Computed values

PBE0-D3(BJ)/SMD//B3LYP-D4 run on the aqueous cleavage of the Si-O bond of Si(OH)2F-OSiH3 (a cluster model of SiO2) by water, 1 further explicit water, in pure water, associative path (remark: this method missed its lab check) finished: Gibbs free energy barrier at 25 °C (largest rise from the reactants or any preceding minimum) = 78.6 kJ mol⁻¹, decadic logarithm of the Eyring–Polanyi rate per bond in s⁻¹ at 25 °C in neat water = -1.0
DFT-HSE06 run on an O vacancy near the interface of SiO2 on the polar faces of GaN, 1.4 Å into the amorphous SiO2 from interface 2, the N face, (000-1), of GaN against SiO2 (remark: one site in one model; one charge is only metastable; includes a wider rearrangement of the stack; this method missed its lab check) finished: ε(+2/+1) − E_VBM, GaN = 3.72 eV